Q: What does DFT (r2SCAN) give for the (100) surface plane of BaMgO2 (P4/nmm) (9.8 Å thick film)?
A: The surface energy γ is 1.01 J m-2.

Q: What does r2SCAN+D3(BJ) give for the (110) surface plane of InPd2Zn (Fm-3m) (8.9 Å thick film)?
A: The surface energy γ is 1.44 J m-2.

Task: estimate the DFT-PBEsol result for the (110) surface plane of Mo2PtTi3 (P4/mmm) (6.7 Å thick film).
Answer: surface energy γ 2.40 J m-2

Q: What does MS-PBEl give for the (110) surface plane of Al4Ir2NiPt (P4mm) (10.4 Å thick film) (remark: doubtful: it includes the strain energy of another functional's geometry)?
A: The surface energy γ is 1.91 J m-2.

Q: What does hybrid DFT (HSE06) give for the (001) surface of KFeCl4 (P21/c) (14.6 Å film)?
A: The surface energy γ is 0.04 J m-2.

Task: estimate the SevenNet-l3i5 (machine-learned potential) result for the (001) surface plane of MnPt2Zn8 (Immm) (10.5 Å thick film) (remark: not the ground state).
Answer: surface energy γ 1.35 J m-2

Q: What does r2SCAN+rVV10 give for the (101) surface of Ti4FeRh (P4/mmm) (8.6 Å film) (remark: doubtful: it includes the strain energy of another functional's geometry)?
A: The surface energy γ is 2.71 J m-2.

Task: estimate the hybrid DFT (HSE06) result for the (010) surface of Hf4CN (Cmmm) (15.1 Å film) (remark: doubtful: it includes the strain energy of another functional's geometry).
Answer: surface energy γ 2.30 J m-2

Task: estimate the hybrid DFT (HSE06) result for the (100) surface plane of GeV7 (I4/mmm) (10.5 Å thick film) (remark: doubtful: it includes the strain energy of another functional's geometry).
Answer: surface energy γ 2.64 J m-2

Task: estimate the HISS result for the (100) surface plane of Sc2Zn (I4/mmm) (4.9 Å thick film) (remark: doubtful: it includes the strain energy of another functional's geometry).
Answer: surface energy γ 1.43 J m-2

Q: What does MACE-MPA-0 (machine-learned potential) give for the (110) surface of Zr4Al (I4/m) (19.8 Å film)?
A: The surface energy γ is 1.84 J m-2.

Q: What does DFT-PBEsol give for the (100) surface plane of Ba4I5Sb (C2/m) (10.1 Å thick film)?
A: The surface energy γ is 0.10 J m-2.

Q: What does DFT (LDA) give for the (110) surface of K2NaCrF6 (Fm-3m) (5.8 Å film) (remark: doubtful: it includes the strain energy of another functional's geometry)?
A: The surface energy γ is 0.56 J m-2.

Task: estimate the DFT (LDA) result for the (101) surface plane of zinc aluminum selenide (I-42m) (14.6 Å thick film) (remark: doubtful: it includes the strain energy of another functional's geometry).
Answer: surface energy γ 0.68 J m-2

Q: What does EAM (force field) give for the (100) surface plane of Co2Ni3Pt2 (C2/m) (8.0 Å thick film)?
A: The surface energy γ is 2.49 J m-2.

Q: What does DFT (LDA) give for the (100) surface of Sc5In2Al (I4/mmm) (11.1 Å film) (remark: doubtful: it includes the strain energy of another functional's geometry)?
A: The surface energy γ is 1.39 J m-2.

Q: What does r2SCAN+SOC give for the (11-20) surface of Zr2PbC (P63/mmc) (5.1 Å film) (remark: doubtful: it includes the strain energy of another functional's geometry)?
A: The surface energy γ is 1.82 J m-2.

Task: estimate the hybrid DFT (HSE06) result for the (010) surface plane of BeCd2MgTe4 (Cm) (8.8 Å thick film).
Answer: surface energy γ 0.22 J m-2

Task: estimate the DFT (LDA) result for the (10-10) surface plane of niobium subcarbide (P-3m1) (10.8 Å thick film) (remark: doubtful: it includes the strain energy of another functional's geometry).
Answer: surface energy γ 3.40 J m-2

Task: estimate the hybrid DFT (HSE06) result for the (10-10) surface plane of Ca3Ge2In3Ir (P-62m) (19.0 Å thick film) (remark: doubtful: it includes the strain energy of another functional's geometry).
Answer: surface energy γ 0.93 J m-2

Q: What does DFT (LDA) give for the (11-20) surface plane of BaCaLi2P2 (P-3m1) (8.8 Å thick film) (remark: doubtful: it includes the strain energy of another functional's geometry)?
A: The surface energy γ is 0.90 J m-2.

Task: estimate the DFT (r2SCAN) result for the (10-11) surface plane of C2Ta3 (R-3c) (6.7 Å thick film).
Answer: surface energy γ 3.42 J m-2

Task: estimate the hybrid DFT (HSE06) result for the (010) surface plane of AuIn4IrSr2 (Amm2) (9.0 Å thick film) (remark: doubtful: it includes the strain energy of another functional's geometry).
Answer: surface energy γ 0.91 J m-2

Task: estimate the DFT (r2SCAN) result for the (11-20) surface plane of Cr2MoN4V (P-6m2) (4.1 Å thick film) (remark: doubtful: the run may have ended in a false, metastable or unconverged electronic or spin state).
Answer: surface energy γ 2.63 J m-2

Task: estimate the optPBE-vdW result for the (11-20) surface of Zr2PtPdGa2 (P-6m2) (11.2 Å film) (remark: doubtful: it includes the strain energy of another functional's geometry).
Answer: surface energy γ 1.74 J m-2

Task: estimate the DFT (r2SCAN) result for the (101) surface plane of La3N6V2 (I4/mmm) (3.8 Å thick film).
Answer: surface energy γ 1.24 J m-2

Task: estimate the hybrid DFT (HSE06) result for the (010) surface plane of potassium dititanate (C2/m) (7.5 Å thick film).
Answer: surface energy γ 0.54 J m-2

Q: What does DFT (r2SCAN) give for the (110) surface plane of NbPd (P4/mmm) (7.9 Å thick film)?
A: The surface energy γ is 2.32 J m-2.

Q: What does DFT-PBEsol give for the (100) surface plane of BCuSc (Cmcm) (5.1 Å thick film)?
A: The surface energy γ is 2.40 J m-2.

Task: estimate the DFT (LDA) result for the (110) surface plane of CaLa2Mg (P4mm) (7.8 Å thick film) (remark: doubtful: it includes the strain energy of another functional's geometry).
Answer: surface energy γ 0.74 J m-2

Q: What does hybrid DFT (HSE06) give for the (100) surface plane of AsCaK (P4/nmm) (10.1 Å thick film)?
A: The surface energy γ is 0.48 J m-2.

Task: estimate the DFT (r2SCAN) result for the (100) surface plane of AcOPZn (P4/nmm) (18.3 Å thick film).
Answer: surface energy γ 0.92 J m-2